Q: What does optB88-vdW//rev-vdW-DF2 give for the reaction Si2H6* → 2 SiH3* on Ni/Si-terminated NiSi(111) precovered with 0.6 iPr-dad per nm² (1.54 nm² cell, iPr-dad: 1,4-diisopropyl-1,4-diazabutadiene) (remark: the same calculation in rev-vdW-DF2 missed its lab check on clean surfaces' barriers)?
A: The reverse barrier height, Eb,rev, from products at infinite separation on the surface is 2.15 eV and the saddle-point energy with respect to the gaseous reactant is 0.14 eV.

Q: What does DFT (r2SCAN) give for an O atom (bonded to 1 In and 2 Zn; to 2 In and 2 Zn without the defect; 1.74 Å from the defect) at interstitial H (charge -1; as a hydroxyl; nearest metals Zn at 2.3 Å, Zn at 2.4 Å, In at 2.8 Å, Zn at 3.0 Å and In at 3.0 Å) in amorphous indium zinc oxide with an atomic In:Zn ratio of 1:2 (remark: such values missed their lab check; a learned potential made the glass; it may ionize in a larger cell; metals trap two of the electrons, and in HSE06 such forms are almost never as stable as charge +1)?
A: The electric quadrupole coupling constant C_Q of the O-17 nucleus is -1.54 MHz and the asymmetry parameter of the nuclear quadrupole interaction is 0.41.

Q: What does RPBE-D3//r2SCAN+rVV10 give for ClF3 adsorbed on fluorinated bixbyite In2O3(111) with 3.4 bridging F per nm² (coverage 0.56 per nm², reacted: split into FCl (on O) and 2 × F (on In), 2 Cl-F bonds opened) (remark: not checked against measurements; other products may be lower)?
A: The reactive adsorption energy from the gas (negative if exothermic) is -2.18 eV.

Task: estimate the DFT (r2SCAN) result for an O atom (bonded to 2 Ga and 1 Zn; 3.84 Å from the defect) at interstitial H (charge +1; as a hydroxyl; nearest metals Zn at 2.3 Å, Zn at 2.4 Å, Zn at 2.8 Å, Zn at 2.9 Å and In at 2.9 Å) in amorphous In-Ga-Zn oxide (In:Ga:Zn = 1:3:6) (remark: not checked against measurements; a learned potential made the glass; without the cell's charged background, about 0.2 eV higher per unit of positive charge; with the core hole its sign may differ).
Answer: initial-state O 1s core-level shift (CLS) from the mean O binding energy in the defect-free film 0.45 eV and initial-state oxygen 1s core-electron binding energy minus that of the same atom without the defect 0.14 eV

Q: What does HISS give for a near-interface V_Si for HfO2/SiO2 on Si0.75Ge0.25(001) with the in-plane lattice constant of Si (7.3 Å into the Si0.75Ge0.25 from interface 4, the lower (001) face of Si0.75Ge0.25 against SiO2, site bonded to 1 Ge + 3 Si) (remark: one site in one model; a nearby site is lower; a lower state of another sort isn't counted; includes a wider rearrangement of the stack; the carrier is trapped on other atoms nearby; not converged with the cell's size; the same calculation in HSE06 missed its lab check)?
A: The U_eff = E(q+1) + E(q−1) − 2E(q) at q = 0 is 0.51 eV.

Q: What does rev-vdW-DF2//r2SCAN+rVV10 give for the reaction OH* + H2O2 → OOH* + H2O (surface group's replacement) on hydroxylated anatase TiO2(001), with 4.7 terminal OH per nm² (1.28 nm² cell) (remark: not checked against measurements; a higher saddle may lie on the way)?
A: The Ea from the adsorbed state is 0.71 eV, the apparent activation energy (TS relative to the separated reactants) is -0.11 eV, the Eb,rev referenced to the adsorbed products is 0.42 eV and the overall barrier height, largest energy difference between any state and a later, higher one, counting desorption is 0.81 eV.

Q: What does RPBE//rev-vdW-DF2 give for atomic Ru adsorbed on Ru/Si-terminated CsCl-type RuSi(110) precovered with 14.4 Si per nm² (simulation cell of 0.97 nm² in the surface plane) (remark: the same calculation in rev-vdW-DF2 missed its lab check on clean surfaces)?
A: The formation energy against Ru(s) is -0.52 eV and the ΔΔE_ads vs. clean surface (positive = weaker binding) is -2.15 eV.

Q: What does B3LYP-D4/C-PCM give for the first transition state in the aqueous cleavage of the Si-H bond of SiH2(SiH3)-H (a cluster model of silicon) by F⁻ with NH4⁺ (3 further explicit waters, etchant at 1 mol/L, its parts already together, associative path; at this point: Si-F forms)?
A: The Si–H distance to the leaving group is 1.526 Å, the abs(ν_imag) is 96 1/cm, the r(Si–F, forming) is 2.261 Å and the angle of the bond being formed to the leaving-group bond is 178 degrees.

Task: estimate the DD-RSH-CAM result for the point defect Be_{Ga} in corundum-type gallium(III) oxide (remark: a charge may not be stable; this method missed its lab check on levels).
Answer: emission linewidth at 300 K for electron capture by the 0 charge state 0.75 eV

Task: estimate the rev-vdW-DF2//r2SCAN+rVV10 result for the etch step (*O)SiF3 + H(g) → *OH + SiF3(g) (H• breaking the last Si-O back bond, from the O side; once the site has reacted with 2 HF) on amorphous SiO2 (4.1 F nm⁻²) (four-coordinate silicon site, initial bond distances 1.56, 1.57 and 1.57 Å to fluorine and 1.60 Å to oxygen, 1.45 nm² cell) (remark: not checked against measurements; one patch of a glass that a learned potential made; one site of one small amorphous model; the surface is metastable, as it has a lower form).
Answer: reactant adsorption energy before reaction (negative means binding) -0.09 eV and energy of reaction between the separated reactants and the separated products 0.60 eV

Q: What does r2SCAN+rVV10//rev-vdW-DF2 give for Cu(P(CH3)3)Cp adsorbed on Al/Cu-terminated θ-CuAl2(101) (remark: the same calculation in rev-vdW-DF2 missed its lab check on binding energies; a bond is so stretched that an adsorbate may be little more than its pieces; some starts fell apart, so it may be short-lived)?
A: The Gibbs adsorption energy within the harmonic approximation at 200 °C and 10 Pa is -0.54 eV, the Gibbs adsorption energy within the harmonic approximation at 300 °C and 10 Pa is -0.26 eV and the Gibbs adsorption energy within the harmonic approximation at 400 °C and 10 Pa is 0.01 eV.

Task: estimate the HSE06 on r2SCAN geometries result for a Zn atom (bonded to 4 O; 3.29 Å from the defect) at interstitial H (charge +1; as a hydroxyl; nearest metals Zn at 2.4 Å, Zn at 2.4 Å, Zn at 2.5 Å, Zn at 2.5 Å and Zn at 2.7 Å) in amorphous gallium zinc oxide with an atomic Ga:Zn ratio of 1:5 (remark: such values missed their lab check; a learned potential made the glass; the sign means little, as η is near 1).
Answer: C_Q(⁶⁷Zn) -25.3 MHz

Task: estimate the DFT (r2SCAN) result for cubic gallium antimonide (GaSb) (space group F-43m, No. 216) (under (110)[1-10] shear, all other stress components relaxed).
Answer: minimum eigenvalue of the acoustic tensor at 24.5% shear strain 6.1 GPa

Q: What does HSE06 on r2SCAN geometries give for a Zn atom (bonded to 5 O at 1.97 to 2.26 Å) in amorphous indium gallium zinc oxide with an atomic ratio of In:Ga:Zn = 5:1:3 (defect-free, melt-quenched sample 6) (remark: such values missed their lab check; a learned potential made the glass)?
A: The C_Q(⁶⁷Zn) is 22.6 MHz.

Q: What does HSE06 ΔSCF on r2SCAN+rVV10 geometries give for a C atom (in C2H5O; bonded to 3 H and C) of reacted Si(OEt)4 (split into C6H15FO3Si (with F from the slab, with no bond to the surface) and C2H5O (on Si)) on silicon (100) surface in the 2×1 reconstruction with one fluorine atom bonded to each dimer atom (at a coverage of 0.85/nm²) (remark: its lab check passed, but had no case like this; other products may be lower)?
A: The C 1s binding energy (referenced to the vacuum level of the adsorbate-free surface, calibrated to one measured line) is 290.09 eV.

Q: What does DFT (r2SCAN) give for hexagonal palladium silicide (Pd2Si) (space group P-62m, No. 189) (structure type Fe2P, tensile axis ∥ [0001], other σij = 0) (remark: not checked against measurements; in r2SCAN an instability sets in before the peak)?
A: The engineering strain at the peak of the tensile stress–strain curve is 42.5 %.